Computed values

Mo(PF2)2(PF3)(a) → Mo(PF2)(PF3)(a) + PF2(a) on the molybdenum (110) surface was studied in harmonic transition-state theory on rev-vdW-DF2 (remark: this method missed its lab check on barriers; a ligand is bound by another atom than usual; further bonds break past the saddle), where its base-10 logarithm of the forward reaction rate constant in s⁻¹ at 200 °C equals 5.6, its base-10 logarithm of the forward reaction rate constant in s⁻¹ at 300 °C equals 6.9 and its base-10 logarithm of the forward reaction rate constant in s⁻¹ at 400 °C equals 7.7.
the reaction CH3NC(CH3)NC* → CH2NC(CH3)NC* + H* on Ru(10-15) was studied in harmonic transition-state theory on r2SCAN+rVV10//rev-vdW-DF2 (remark: the same calculation in rev-vdW-DF2 missed its lab check on barriers), where its base-10 logarithm of the forward reaction rate constant in s⁻¹ at 200 °C equals 10.0, its base-10 logarithm of the forward reaction rate constant in s⁻¹ at 300 °C equals 10.4, its base-10 logarithm of the forward reaction rate constant in s⁻¹ at 400 °C equals 10.7 and its log10(k_rev/s⁻¹) at 300 °C, per site at unit coverages equals 5.2.